formula & space group & case & functional & remark & result \\
\hline
gaseous NiF(acac) & - & name: (acetylacetonato)fluoronickel & r2SCAN-D4//ωB97X-D3(BJ) & not checked against measurements & adiabatic electron affinity 1.37 eV; anion vertical detachment energy 1.79 eV \\
a-InGaZnO₄ & - & Ga atom (bonded to 5 O at 1.82 to 2.04 Å), defect-free, quenched sample 5 & r2SCAN with semicore states & such values missed their lab check; a learned potential made the glass; the sign means little, as η is near 1 & quadrupole coupling C_Q of ⁷¹Ga -9.2 MHz \\
monoclinic hafnium(IV) oxide & - & Sn(Hf) defect, in the growth that favours it most, with chemical potentials relative to the elements of 0 eV for Sn and -5.8 eV for Hf & r2SCAN with HSE06 band edges & not checked against measurements & formation energy with Fermi level at valence band top (charge 0) 0.54 eV; formation energy with Fermi level at valence band top (charge -1) 5.14 eV; formation energy with Fermi level at valence band top (charge -2) 9.35 eV; formation energy with Fermi level in mid gap 0.54 eV \\
Si0.5Ge0.5(100)-(2×1), with one H on each dimer atom & - & recoil ejection of SiH from the surface, kick 25° from the outward normal at a random open azimuth to the group SiH as a whole, which has 3 Si-Ge bonds to the surface and whose Si lies 1.47 Å below the highest atom, 1.22 nm² cell at 0 K, one trajectory after a recoil of 8.095 eV & r2SCAN molecular dynamics & - & gain in potential energy (at 8.74 fs) 1.28 eV; gain in potential energy (at 16.92 fs) 3.26 eV; gain in potential energy (at 29.1 fs) 5.24 eV; gain in potential energy (at 45.59 fs) 5.70 eV; gain in potential energy (at 68.07 fs) 6.12 eV; gain in potential energy (at 100.56 fs) 6.70 eV \\
gas-phase reaction Al(CH3CH(CH3)O)(CH3)2 + HOSiH2OSiH2OH → Al(OSiH2OSiH2OH)(CH3)2 + CH3CH(CH3)OH & - & path: proton relay through the neighboring OH; second reactant: a molecular model of a pair of neighbouring silanols; surface modeled: silica & transition-state theory with Eckart tunneling on PBE0-D3(BJ)//ωB97X-D3(BJ) & not checked against measurements; in ωB97M-V at 300 °C it's limited by collisions, so only an upper bound; the direct proton transfer may be lower; overstated, as the saddle lies below the reactants & log10 of the rate constant in cm³ molecule⁻¹ s⁻¹ (100 °C, high-pressure limit) -9.5; log10 of the rate constant in cm³ molecule⁻¹ s⁻¹ (200 °C, high-pressure limit) -9.5; log10 of the rate constant in cm³ molecule⁻¹ s⁻¹ (300 °C, high-pressure limit) -9.5; log10 of the rate constant in cm³ molecule⁻¹ s⁻¹ (400 °C, high-pressure limit) -9.8 \\
(01-12) InF₃ & - & reaction In* + F* + H(Me2amd)(g) → In(Me2amd)* + HF(g) (Me2amd = N,N'-dimethylacetamidinate) at a top In atom (originally bonded to 6 F), 1.17 nm² cell & rev-vdW-DF2//r2SCAN+rVV10 & not checked against measurements & reaction energy of the ligand's uptake -0.74 eV \\
Rh6 cluster on Ir(111) & - & lowest heaped or upright form & r2SCAN+rVV10 & the program warned about an electronic state & shortest Rh-Rh distance within the cluster 2.52 Å; shortest distance to a surface Ir atom 2.50 Å; net Bader charge on the cluster 0.33 e; net Hirshfeld spin moment on the cluster 5.8 μB; adhesion energy against the free cluster frozen in this shape (positive if bound) 14.57 eV \\
amorphous SiO2 with 4.1 OH per nm² & - & tricarbonyl(cycloheptatriene)molybdenum adsorbed on a full inhibitor layer of (dimethylamino)trimethylsilane (bound by SiMe3(NMe2) + H* → SiC3H9* + C2H7N; 2.8 per nm²), 1.45 nm² cell & HSE06-D3(BJ)//r2SCAN+rVV10 & not checked against measurements; one patch of a glass that a learned potential made; the slab has a lower form & molecular adsorption energy (negative if bound) -0.66 eV \\
tetragonal dihafnium silicide & I4/mcm, no. 140 & Clᵢ defect & RPBE & not checked against measurements & formation energy relative to that of Cl's most stable site (extreme Hf-rich limit, where a native defect costs no energy) 4.08 eV; formation energy relative to that of Cl's most stable site (extreme Si-rich limit, where a native defect costs no energy) 1.18 eV; formation energy relative to that of Cl's most stable site (chemical potentials midway between their two extremes) 2.05 eV \\
clean amorphous Al₂O₃ & - & surface Al atom (bonded to 4 O, and to Cl of the adsorbate; 1.0 Å below the adsorbate-free surface's top heavy atom) beside reacted HfCl4 (split into Cl3Hf (on Al and O) and Cl (on Al)), coverage 0.90 per nm² & HSE06 ΔSCF on r2SCAN+rVV10 geometries & its lab check passed, but had no case like this; one small patch, and a learned potential made the glass; other products may be lower & core-level Al 2p3/2 binding-energy shift (relative to the substrate's own line) 0.36 eV \\
oxygen-deficient Sc-doped rutile TiO₂ (2 Ti-site Sc and 1 O vacancy in 12 f.u.) & - & lowest arrangement found, stress-free, space group Pm, the ideal rutile cell's axes a ≤ b, single domain at 0 K and fixed strain & DFT (PBEsol) & the same calculation in r2SCAN+rVV10 missed its lab check; the rutile cell can't hold a distortion that may lower it; the cell is polar, so this may be a frozen ferroelectric's response; undoped rutile TiO2 comes out much too soft & lowest principal static permittivity 39.7; middle principal static permittivity 76.2; highest principal static permittivity 77.2 \\
bare Al(111) slab & - & Cl atom (in Cl2MoO; bonded to Mo, and to Al of the surface) of the adsorbed product of the step MoO2Cl2 → MoOCl2* + O*, coverage 0.91 per nm² & r2SCAN ΔSCF on r2SCAN+rVV10 geometries & not checked against measurements; the product may have lower forms & core-level Cl 2p3/2 binding-energy shift (relative to Cl bonded to Mo in gaseous MoO2Cl2, after adding the adsorbate-free surface's work function) -3.63 eV; initial-state part of the Cl 2p3/2 shift (relative to Cl bonded to Mo in gaseous MoO2Cl2, after adding the adsorbate-free surface's work function) -1.02 eV; final-state (screening) part of the Cl 2p3/2 shift (relative to Cl bonded to Mo in gaseous MoO2Cl2, after adding the adsorbate-free surface's work function) -2.61 eV \\
the reaction HF* → F* + H* on Si-terminated CoSi2(111) & - & - & r2SCAN+rVV10//rev-vdW-DF2 & not checked against measurements & reaction energy (each species adsorbed separately) -1.48 eV \\
diamond cubic elemental silicon & - & Sn(Si)–S(Si) center, net spin 0 μB at charge +2 and 1 μB at charge +1 & HISS & other motions may carry the capture; such barriers missed their lab check, and real ones can be far lower & Marcus capture barrier (electron capture at charge +2) 1.99 eV \\
gaseous GeCl2Br2 & - & name: dibromodichlorogermane & B2GP-PLYP-D3(BJ)//ωB97X-D3(BJ) & not checked against measurements & adiabatic ionization energy 10.48 eV; vertical electron affinity 0.98 eV; adiabatic electron affinity 2.11 eV; anion vertical detachment energy 3.43 eV \\
amorphous In-Ga-Zn oxide (In:Ga:Zn = 3:1:2) & - & O atom (bonded to 2 In, 1 Ga and 1 Zn; 3.91 Å from the defect) at an O vacancy (charge +2; the missing O was bonded to 1 In and 3 Zn; nearest metals Zn at 2.2 Å, In at 2.3 Å, Zn at 2.5 Å, Zn at 2.5 Å and Zn at 3.4 Å) & HSE06 on r2SCAN geometries & such values missed their lab check; a learned potential made the glass & quadrupole coupling C_Q of ¹⁷O 2.79 MHz \\
S segregated to the Σ3 (111)[1-10] symmetric tilt GB in body-centred cubic Mo & - & interstitial, 2.91 solute atoms per nm² & PBEsol + Landauer transport & the same calculation in r2SCAN missed its lab check on pure metals' clean boundaries; may not be converged & specific resistance added to the clean boundary's 0.175 fΩ m²; specific resistance 0.947 fΩ m²; mean electron reflection probability 54.2 %; Landauer conductance per area 0.5728 ×10¹⁵ S/m² \\
gaseous RhO(acac)(CO) & - & acac: acetylacetonate & ωB97M-V//ωB97X-D3(BJ) & - & ground-state spin multiplicity 3 \\
amorphous silicon oxycarbide with 9% C and no H (modelled as Si42C10O64) & - & reaction Si-O + HF → Si-F + H-O of one molecule with one Si-O bond, at one 1.67 Å bond picked for a low transition state, with the attacked Si bonded to 4 O, and the leaving O to 2 Si at an angle of 133° to the bond, in the product & r2SCAN+rVV10 & the glass is a bond-switching model & distance from the attacked Si to the leaving O 3.17 Å; distance from the attacked Si to the molecule's F 1.59 Å; distance from the molecule's F to the transferred H 2.00 Å; distance from the leaving O to the transferred H 0.96 Å \\
diamond-cubic germanium & Fd-3m, no. 227 & Hᵢ defect, net spin 1 μB at charge 0 and 0 μB at charge -1, in a metastable form at charge 0 & HISS & one charge is never the lowest (negative U); such values missed their lab check & relaxation energy (charge 0, from the geometry of charge -1) 0.15 eV; Huang Rhys factor (charge 0, from the geometry of charge -1) 10; effective phonon energy (charge 0, along the 0/-1 configuration coordinate) 14 meV; relaxation energy (charge -1, from the geometry of charge 0) 0.22 eV; Huang Rhys factor (charge -1, from the geometry of charge 0) 12; effective phonon energy (charge -1, along the 0/-1 configuration coordinate) 18 meV \\
zinc blende gallium monophosphide & F-43m, no. 216 & Sb(P) defect, neutral, 1e20 defects/cm³ & r2SCAN + T-matrix and Boltzmann transport & this method missed its lab check & reduction of the lattice thermal conductivity at 300 K 60 %; added thermal resistivity at 300 K 14 m K/kW \\
epitaxial Ni strained to the in-plane lattice of Os(0001) & - & - & r2SCAN+rVV10 & - & biaxial misfit strain (positive if stretched) (against its own fcc (111)) 11.4 % \\
gaseous GeCl2(py)⁻ & - & doublet, anion of: dichloro(pyridine)germanium & ωB97X-D3(BJ) & - & Hirshfeld charge on the Ge atom 0.12 e; Hirshfeld charge on each Cl atom -0.33 e; Hirshfeld charge on the pyridine ligand -0.46 e; Hirshfeld spin population on the Ge atom 0.02; Hirshfeld spin population on each Cl atom 0.01; Hirshfeld spin population on the pyridine ligand 0.96 \\
F⁻ + BI₂⁺ ion-pair channel of gas-phase BFI₂ under electron impact & - & - & CCSD(T)//ωB97X-D3(BJ) & not checked against measurements & thermochemical threshold energy at 0 K 10.30 eV \\